First-principles data

When Br substituting for S (site 2 of 3) in wurtzite-stannite Cu2CdGeS4 (Pmn21) (1 in 16) is calculated with HSE06 hybrid DFT, the substitutional energy is 1.17 eV.
We ran AM05 on Al incorporated on the C sublattice (Al_C) in BaCN₂ (#167) (1 out of 12) (remark: doubtful: it includes the strain energy of another functional's geometry) and found that its substitutional energy is 3.59 eV.
When In incorporated on the Pd sublattice (In_Pd) (next to 8 Zr) in ordered Hf₀.₅Zr₁.₅Pd (#99) (1 out of 8) is calculated with r2SCAN meta-GGA, the substitutional energy is 1.04 eV.
When Mn incorporated on the Ru sublattice (Mn_Ru) in lithium lanthanum ruthenium oxide LiLa₂RuO₆ (#12) (1 out of 4) is calculated with DFT (PBEsol) (remark: not the ground state), the substitutional energy is -2.18 eV.